Formula & Space group & Method & Result \\
\hline
CsAs$_4$O$_6$I & P6/mmm & r2SCAN with spin-orbit coupling & spin splitting at the valence edge in r2SCAN 0.000 meV; Rashba coefficient of the valence edge in r2SCAN 0.00 eV Å; spin splitting at the conduction edge in r2SCAN 0.000 meV; Rashba coefficient of the conduction edge in r2SCAN 0.00 eV Å; valley splitting of the valence edge in r2SCAN 0.000 meV \\
LuOAt & P4/nmm & r2SCAN with spin-orbit coupling & spin splitting at the valence edge in r2SCAN 0.000 meV; Rashba coefficient of the valence edge in r2SCAN 0.00 eV Å; spin splitting at the conduction edge in r2SCAN 0.000 meV; Rashba coefficient of the conduction edge in r2SCAN 0.00 eV Å; valley splitting of the valence edge in r2SCAN 0.000 meV \\
BeCd$_4$Te$_5$ & Imm2 & r2SCAN with spin-orbit coupling & spin splitting at the valence edge in r2SCAN 2 meV; Rashba coefficient of the valence edge in r2SCAN 0.28 eV Å; share of the valence edge's spins on one axis in r2SCAN 95 %; overall share of the valence edge's spins on one axis in r2SCAN 92 %; spin splitting at the conduction edge in r2SCAN 0.000 meV \\
Au$_2$ZnI$_4$ & I4$_1$/a & r2SCAN with spin-orbit coupling & spin splitting at the valence edge in r2SCAN 0.000 meV; Rashba coefficient of the valence edge in r2SCAN 0.00 eV Å; spin splitting at the conduction edge in r2SCAN 0.000 meV; Rashba coefficient of the conduction edge in r2SCAN 0.00 eV Å; valley splitting of the valence edge in r2SCAN 0.000 meV \\
Cu$_2$GeI$_4$ & C2/m & r2SCAN with spin-orbit coupling & spin splitting at the valence edge in r2SCAN 0.000 meV; Rashba coefficient of the valence edge in r2SCAN 0.00 eV Å; spin splitting at the conduction edge in r2SCAN 0.000 meV; Rashba coefficient of the conduction edge in r2SCAN 0.00 eV Å; valley splitting of the valence edge in r2SCAN 0.000 meV \\
W$_2$ThO$_8$ & I4/m & r2SCAN with spin-orbit coupling & spin splitting at the valence edge in r2SCAN 0.000 meV; Rashba coefficient of the valence edge in r2SCAN 0.00 eV Å; spin splitting at the conduction edge in r2SCAN 0.000 meV; Rashba coefficient of the conduction edge in r2SCAN 0.00 eV Å; valley splitting of the valence edge in r2SCAN 0.000 meV \\
SrRaNa$_2$As$_2$ & P4/nmm & r2SCAN with spin-orbit coupling & spin splitting at the valence edge in r2SCAN 0.000 meV; Rashba coefficient of the valence edge in r2SCAN 0.00 eV Å; spin splitting at the conduction edge in r2SCAN 0.000 meV; Rashba coefficient of the conduction edge in r2SCAN 0.00 eV Å; valley splitting of the valence edge in r2SCAN 0.000 meV \\
PtRb$_2$Cl$_4$ & P4/mmm & r2SCAN with spin-orbit coupling & spin splitting at the valence edge in r2SCAN 0.000 meV; Rashba coefficient of the valence edge in r2SCAN 0.00 eV Å; spin splitting at the conduction edge in r2SCAN 0.000 meV; Rashba coefficient of the conduction edge in r2SCAN 0.00 eV Å; valley splitting of the valence edge in r2SCAN 0.000 meV \\
Ac$_3$KP$_2$Te$_2$ & R$\bar{3}$m & r2SCAN with spin-orbit coupling & spin splitting at the valence edge in r2SCAN 0.000 meV; Rashba coefficient of the valence edge in r2SCAN 0.00 eV Å; spin splitting at the conduction edge in r2SCAN 0.000 meV; Rashba coefficient of the conduction edge in r2SCAN 0.00 eV Å; valley splitting of the valence edge in r2SCAN 0.000 meV \\
CaPoO$_3$ & Pnma & r2SCAN with spin-orbit coupling & spin splitting at the valence edge in r2SCAN 0.000 meV; Rashba coefficient of the valence edge in r2SCAN 0.00 eV Å; spin splitting at the conduction edge in r2SCAN 0.000 meV; Rashba coefficient of the conduction edge in r2SCAN 0.00 eV Å; valley splitting of the valence edge in r2SCAN 0.000 meV \\
GaZn$_2$Se$_3$Br & P1 & r2SCAN with spin-orbit coupling & spin splitting at the valence edge in r2SCAN 2 meV; Rashba coefficient of the valence edge in r2SCAN 0.15 eV Å; share of the valence edge's spins on one axis in r2SCAN 100 %; overall share of the valence edge's spins on one axis in r2SCAN 99 %; spin splitting at the conduction edge in r2SCAN 0.000 meV \\